{"compound": "SrCu₂Sn intermetallic", "space_group": "R3̄m", "system": "(112̄0) surface, 4.4 Å thin film", "method": "HSE", "remark": "doubtful: this k-mesh is coarse for a metal", "valence band maximum below the vacuum level [eV]": 3.6}
{"compound": "RuIr₂NiAl₄ intermetallic", "space_group": "P4mm", "method": "GGA-PBEsol", "elastic constant C33 [GPa]": 382.1, "elastic constant C44 [GPa]": 129.6, "Poisson's ratio ν_H in the Hill approximation": 0.263, "longitudinal wave velocity of the polycrystalline aggregate [km/s]": 6.067, "isotropic aggregate V_S [km/s]": 3.441, "Debye temperature from elastic constants [K]": 485.5}